{"formula": "4H-carborundum", "sg": "P6₃mc", "case": "point defect Mo_Si, 4H, Si(k) site, neutral charge state, 2 unpaired electrons, defect concentration 1×10²⁰ cm⁻³, directionally averaged", "xc": "r2SCAN + T-matrix and Boltzmann transport", "remark": "this method missed its lab check; leaves out scattering by the defect's spin or reorientation", "lattice thermal conductivity at 300 K with a boundary scattering length of 20 nm [W/mK]": 25.8, "lattice thermal conductivity at 300 K with a boundary scattering length of 100 nm [W/mK]": 55.0, "lattice thermal conductivity at 300 K with a boundary scattering length of 1000 nm [W/mK]": 89.0}